A neutral P vacancy in YbRu2P2 [I4/mmm] (25-atom cell) was studied in r2SCAN (remark: doubtful: the average over energy may be far from the value at the Fermi level itself, and can even change the other way), where its mean density of states in a window of roughly ±0.4 eV centred on EF equals 2.335 states/eV per atom.
Na substituting for In in Ti2InN [P63/mmc] (1 in 8) was studied in r2SCAN+D3(BJ), where its mean density of states in a window of roughly ±0.4 eV centred on EF equals 0.515 states/eV per atom.
Within HSE06, trigonal Ca4 La1 Sr2 [P3m1] is found to have a mean density of states in a window of roughly ±0.4 eV centred on EF of 1.086 states/eV per atom.
Within PBEsol, orthorhombic Cd3 S1 Se2 [F222] (remark: doubtful: it relaxed to a cell whose proportions differ from the given one's by over 8%) is found to have a compression modulus of 55 GPa.
tetragonal Co1 Ta8 [I4/mmm] was studied in EAM (force field), where its polycrystalline shear modulus in the Voigt-Reuss-Hill approximation equals 56.89 GPa, its VRH Young's modulus equals 154.0 GPa, its stiffness matrix element C11 equals 207.0 GPa, its stiffness matrix element C12 equals 154.7 GPa, its stiffness matrix element C13 equals 153.8 GPa and its stiffness matrix element C33 equals 241.1 GPa.
Within PBEsol, a neutral Pd vacancy (V_Pd) in rhombohedral Al1 Pd2 Sc4 [R-3m] (28-atom cell, μi = μi(pure element)) is found to have a formation enthalpy of 2.62 eV.
Within r2SCAN, a (100)-oriented orthorhombic Ba3 Cl2 Si1 surface [Immm] (film thickness 7.0 Å) is found to have a work function of 1.87 eV.
The (110) surface of CsRbTe3 [Cmc21] (6.8 Å film) was studied in TASK, where its electron affinity (EA) equals 2.00 eV.
Within rev-vdW-DF2, Rh replacing Sn (Rh_Sn) in 4H-tin(IV) sulfide (1 of 8 replaced) (remark: doubtful: it includes the strain energy of another functional's geometry) is found to have a substitutional energy of 0.33 eV.
Within r2SCAN, Rh replacing Ti (Rh_Ti) in rhombohedral Ni4 Ti3 [R-3] (1 of 12 replaced) is found to have a mean density of states in a window of roughly ±0.4 eV centred on EF of 0.767 states/eV per atom.
monoclinic O4 Ta1 Ti1 [P21/c] was studied in MACE-MPA-0 (machine-learned potential), where its volume per atom equals 11.5 Å3/atom.
Within HSE06, tetragonal Ga2 Rh1 Sc3 [P4/mmm] (remark: doubtful: it includes the strain energy of another functional's geometry) is found to have an enthalpy of formation of -0.85 eV per atom.
The (100) surface of SrRuGe3 [I4mm] (11.1 Å film) was studied in HSE06, where its calculated band-gap energy equals 0.00 eV.
tetragonal Ge2 Li2 Lu1 Pt2 Y1 [P-4m2] was studied in r2SCAN, where its mixing enthalpy with respect to F-43m LiLuPtGe and F-43m LiYPtGe equals 0.29 meV per atom.
Within HSE06, triclinic I2 Pd1 Se1 [P-1] is found to have a calculated band-gap energy of 0.78 eV.
Sb replacing Si (Sb_Si) in high-pressure clinoenstatite (magnesium metasilicate) (1 of 12 replaced) was studied in MS0, where its M_tot per cell equals 1 μB and its max. atomic spin moment ms equals 0.220 μB.
Within HSEsol, hexagonal Sn3 Ti5 [P63/mcm] is found to have a mean density of states in a window of roughly ±0.4 eV centred on EF of 0.492 states/eV per atom.
Within HISS, tetragonal Cd7 Se5 Te2 [I-4m2] is found to have a calculated largest energy gap near the Fermi level of 1.607 eV and a calculated energy gap between occupied and unoccupied states of 1.607 eV.
Within r2SCAN, orthorhombic Al1 Pd5 Pt2 [Pbam] is found to have a unit-cell edge length a of 5.487 Å, a b of 10.97 Å and a unit-cell edge length c of 3.927 Å.
Within GW (G0W0@PBE), Sc substituting for Y in YGaAl6N8 [P-42m] (1 in 4) is found to have a calculated largest energy gap near the Fermi level of 3.610 eV and a calculated energy gap between occupied and unoccupied states of 3.610 eV.
Within HSE06, a (11-20)-oriented rhombohedral Al2 Ga1 Ni4 Y1 surface [R-3m] (film thickness 8.0 Å) is found to have a mean density of states in a window of roughly ±0.2 eV centred on EF of 0.403 states/eV per atom.
Within mBEEF, orthorhombic Ag5 Au3 [Pmm2] (remark: doubtful: it includes the strain energy of another functional's geometry) is found to have an enthalpy of formation of -0.04 eV per atom.
Ge replacing Al (Ge_Al) in tetragonal Al2 Ca1 Cu2 [I4/mmm] (1 of 10 replaced) was studied in HISS, where its mean density of states in a window of roughly ±0.4 eV centred on EF equals 0.345 states/eV per atom.
Within rVV10, monoclinic Br1 Po1 Rh1 [C2/m] is found to have a volume per atom of 26.7 Å3/atom.